cubic NaRa2O6Br in Fm-3m, #225, -0.5% biaxial strain in the (001) plane
functional: hybrid DFT (HSE06)
density: 7.485 g/cm³
mean distance to the nearest neighbour: 2.075 Å
shortest distance from O to its first shell of neighbours: 1.781 Å
longest distance from O to its first shell of neighbours: 1.784 Å

trigonal TiV3C2 in P3m1, #156
functional: DFT (r2SCAN)
density: 5.518 g/cm³
mean distance to the nearest neighbour: 2.037 Å
lattice constant a: 2.914 Å
lattice constant c: 9.194 Å
mean distance from the V site to its 3 nearest neighbours: 2.023 Å

Mg2CdHgSe4 in Pm
functional: DFT (PBEsol)
density: 5.005 g/cm³
mean distance to the nearest neighbour: 2.591 Å
lattice constant a: 7.287 Å
lattice constant b: 4.395 Å
lattice constant c: 7.324 Å
β of the conventional cell: 106.6 °

orthorhombic TiSn3O8 in Immm, #71
functional: DFT (r2SCAN)
density: 6.302 g/cm³
mean distance to the nearest neighbour: 2.002 Å
lattice constant a: 6.291 Å
lattice constant b: 6.669 Å
lattice constant c: 6.682 Å
mean distance from Ti to its 6 nearest neighbours: 1.981 Å

monoclinic SiGe5Sb8 in Cc, #9
functional: DFT (r2SCAN)
density: 5.174 g/cm³
mean distance to the nearest neighbour: 2.658 Å
lattice constant a: 11.20 Å
lattice constant b: 19.52 Å
lattice constant c: 8.018 Å
β of the conventional cell: 90.36 °

hexagonal MgGeS2 in P63mc, #186
functional: r2SCAN+rVV10
density: 2.958 g/cm³
mean distance to the nearest neighbour: 2.461 Å
lattice constant a: 3.834 Å
lattice constant c: 14.21 Å
mean distance from the Ge site to its 3 nearest neighbours: 2.552 Å

orthorhombic WNb2Mo3 in Amm2, #38
functional: DFT (r2SCAN)
density: 11.11 g/cm³
mean distance to the nearest neighbour: 2.746 Å
lattice constant a: 3.199 Å
lattice constant b: 4.535 Å
lattice constant c: 13.55 Å
mean distance from the W site to its 14 nearest neighbours: 2.960 Å

rhombohedral CuGaC4PN3 in R3m, #160
functional: DFT (r2SCAN)
density: 1.956 g/cm³
mean distance to the nearest neighbour: 1.385 Å
lattice constant a: 8.168 Å
lattice constant c: 11.21 Å
mean distance from N to its nearest neighbour: 1.153 Å
mean distance from P to its nearest neighbour: 1.543 Å

Au2Si in Cmc21
functional: DFT (r2SCAN)
density: 12.73 g/cm³
mean distance to the nearest neighbour: 2.511 Å
lattice constant a: 2.901 Å
lattice constant b: 12.12 Å
lattice constant c: 6.261 Å
shortest distance from Au to another atom: 2.503 Å

orthorhombic Ag2Si in Immm, #71
functional: DFT (r2SCAN)
density: 8.137 g/cm³
mean distance to the nearest neighbour: 2.769 Å
lattice constant a: 2.961 Å
lattice constant b: 4.045 Å
lattice constant c: 8.307 Å
mean distance from the Ag site to its 12 nearest neighbours: 2.864 Å

orthorhombic HfPdGe in Pnma, #62
functional: DFT (r2SCAN)
density: 11.85 g/cm³
mean distance to the nearest neighbour: 2.596 Å
lattice constant a: 6.636 Å
lattice constant b: 3.931 Å
lattice constant c: 7.685 Å
mean distance from the Ge site to its 9 nearest neighbours: 2.691 Å

orthorhombic HfTiZr2N in Pmmm, #47
functional: DFT (r2SCAN)
density: 8.043 g/cm³
mean distance to the nearest neighbour: 2.360 Å
mean distance from Hf to its 2 nearest neighbours: 2.261 Å
mean distance from Ti to its 2 nearest neighbours: 2.073 Å

hexagonal Cr3N in P-6m2, #187
functional: DFT (PBEsol)
density: 7.250 g/cm³
mean distance to the nearest neighbour: 2.113 Å
lattice constant a: 2.589 Å
lattice constant c: 6.709 Å
mean distance from the Cr site to its first shell of neighbours: 2.372 Å

cubic Ir2Au in Fd-3m, #227
functional: DFT (r2SCAN)
density: 19.53 g/cm³
mean distance to the nearest neighbour: 2.744 Å
lattice constant a: 7.340 Å
mean distance from the Ir site to its 6 nearest neighbours: 2.595 Å

HfS in F-43m
functional: DFT (r2SCAN)
density: 7.744 g/cm³
mean distance to the nearest neighbour: 2.448 Å
lattice constant a: 5.652 Å
shortest distance from Hf to another atom: 2.448 Å

tetragonal La3ZnCd2 in P4/mmm, #123
functional: DFT (PBEsol)
density: 7.120 g/cm³
mean distance to the nearest neighbour: 3.261 Å
lattice constant a: 3.785 Å
lattice constant c: 11.51 Å
mean distance from the Cd site to its 14 nearest neighbours: 3.553 Å

trigonal AgAs in P-3m1, #164
functional: DFT (r2SCAN)
density: 6.860 g/cm³
mean distance to the nearest neighbour: 2.451 Å
lattice constant a: 4.225 Å
lattice constant c: 5.723 Å
mean distance from the Ag site to its 3 nearest neighbours: 2.606 Å

orthorhombic CoPd5GeSi2 in Amm2, #38
functional: DFT (PBEsol)
density: 9.696 g/cm³
mean distance to the nearest neighbour: 2.380 Å
lattice constant a: 3.585 Å
lattice constant b: 11.11 Å
lattice constant c: 6.189 Å
mean distance from the Co site to its 4 nearest neighbours: 2.301 Å

orthorhombic MgCdO2 in Pmmn, #59
functional: DFT (r2SCAN)
density: 6.195 g/cm³
mean distance to the nearest neighbour: 2.143 Å
lattice constant a: 3.119 Å
lattice constant b: 4.513 Å
lattice constant c: 6.426 Å
mean distance from the Cd site to its 6 nearest neighbours: 2.334 Å

orthorhombic IrB in Immm, #71
functional: DFT (r2SCAN)
density: 15.22 g/cm³
mean distance to the nearest neighbour: 1.955 Å
lattice constant a: 3.253 Å
lattice constant b: 4.969 Å
lattice constant c: 5.481 Å
mean distance from the Ir site to its 6 nearest neighbours: 2.232 Å

trigonal Ta4CP2N in P-3m1, #164
functional: DFT (r2SCAN)
density: 12.59 g/cm³
mean distance to the nearest neighbour: 2.296 Å
lattice constant a: 3.293 Å
lattice constant c: 11.40 Å
mean distance from the Ta site to its 3 nearest neighbours: 2.208 Å

PtIr2CuAl4 in P4mm
functional: DFT (r2SCAN)
density: 11.53 g/cm³
mean distance to the nearest neighbour: 2.590 Å
lattice constant a: 3.004 Å
lattice constant c: 11.99 Å
mean distance from the Pt site to its 14 nearest neighbours: 2.794 Å

Cu2AuAg6Sn3 in C2/m
functional: DFT (PBEsol)
density: 10.61 g/cm³
mean distance to the nearest neighbour: 2.839 Å
lattice constant a: 10.18 Å
lattice constant b: 5.734 Å
lattice constant c: 7.124 Å
β of the conventional cell: 92.40 °

ZnNbPt2 in P4/mmm
functional: DFT (r2SCAN)
density: 15.02 g/cm³
mean distance to the nearest neighbour: 2.717 Å
lattice constant a: 2.842 Å
lattice constant c: 7.505 Å
mean distance from the Zn site to its 12 nearest neighbours: 2.737 Å

orthorhombic MgCd2Zn3Se6 in Pmm2, #25
functional: DFT (r2SCAN)
density: 5.038 g/cm³
mean distance to the nearest neighbour: 2.514 Å
lattice constant a: 4.130 Å
lattice constant b: 4.133 Å
lattice constant c: 17.75 Å
mean distance from the Se site to its 4 nearest neighbours: 2.543 Å

orthorhombic Hf3Rh6Zn2Ga in Immm, #71
functional: DFT (r2SCAN)
density: 12.36 g/cm³
mean distance to the nearest neighbour: 2.693 Å
lattice constant a: 4.413 Å
lattice constant b: 6.222 Å
lattice constant c: 13.24 Å
mean distance from Zn to its 8 nearest neighbours: 2.705 Å

tetragonal MgIrZn in I4mm, #107
functional: DFT (r2SCAN)
density: 10.53 g/cm³
mean distance to the nearest neighbour: 2.618 Å
lattice constant a: 3.155 Å
lattice constant c: 8.928 Å
mean distance from the Ir site to its 14 nearest neighbours: 2.846 Å

MgCdTeS in Cm
functional: DFT (r2SCAN)
density: 4.297 g/cm³
mean distance to the nearest neighbour: 2.571 Å
lattice constant a: 14.30 Å
lattice constant b: 4.352 Å
lattice constant c: 7.496 Å
β of the conventional cell: 100.8 °

HfZrSn2Se8 in I-4m2
functional: DFT (r2SCAN)
density: 5.710 g/cm³
mean distance to the nearest neighbour: 2.567 Å
lattice constant a: 8.809 Å
lattice constant c: 8.537 Å
mean distance from the Se site to its 4 nearest neighbours: 2.743 Å

hexagonal TlAgS in P-6m2, #187
functional: DFT (r2SCAN)
density: 7.796 g/cm³
mean distance to the nearest neighbour: 2.793 Å
lattice constant a: 4.341 Å
lattice constant c: 4.493 Å
mean distance from the Tl site to its 12 nearest neighbours: 3.366 Å

HfMo2O in Cmmm
functional: DFT (r2SCAN)
density: 11.05 g/cm³
mean distance to the nearest neighbour: 2.202 Å
lattice constant a: 4.446 Å
lattice constant b: 8.995 Å
lattice constant c: 2.903 Å
mean distance from the Mo site to its 2 nearest neighbours: 2.195 Å

orthorhombic HgPbSe2 in Pmc21, #26
functional: DFT (r2SCAN)
density: 7.015 g/cm³
mean distance to the nearest neighbour: 2.720 Å
lattice constant a: 4.334 Å
lattice constant b: 9.253 Å
lattice constant c: 6.679 Å
mean distance from the Pb site to its 4 nearest neighbours: 3.004 Å